DFT results

r²SCAN run on interstitial O2 molecule in amorphous In-Ga-Zn oxide (In:Ga:Zn = 2:1:1), at a site beside a void where it rests at charge 0 as a triplet O2 molecule, with O bonded to no metal, and O bonded to Zn at 2.49 Å, Fermi level at the conduction band minimum, against O2 gas (remark: a learned potential made the glass; not checked against measurements, and a related check on crystals missed; without dispersion; one site in one model; in a larger cell the conduction band may take its electrons) finished: formation energy (charge -1) = 0.59 eV
HISS run on amorphous indium zinc oxide (2:1 In:Zn) with one O replaced by F, at an O site originally bonded to Zn at 1.87 Å, In at 2.04 Å, Zn at 2.05 Å, Fermi level at the conduction band minimum, against ½F2 and ½O2 (remark: a learned potential made the glass; not checked against measurements; one site in one model) finished: formation energy (charge +1) = -1.24 eV
HSE06 (partly with r²SCAN force constants) + T-matrix and Boltzmann transport run on ZnInGaO4 (R3m, No. 160), point defect Pt_In, ordered model, charge +1, no free-carrier scattering, 1e20 defects/cm³, averaged over directions (remark: the same calculation in r2SCAN missed its lab check on dopants that give free carriers; the real, disordered material conducts heat much less well) finished: lattice thermal conductivity at 300 K (with only the defect's mass change) = 22.8 W/(m K)
r²SCAN run on Pt3Ti (Pm-3m, No. 221), extrinsic superlattice stacking fault on (111), with a shift of 1/3[-1-12] on each of two neighbouring planes (remark: rough) finished: expansion normal to the fault = 0.01 Å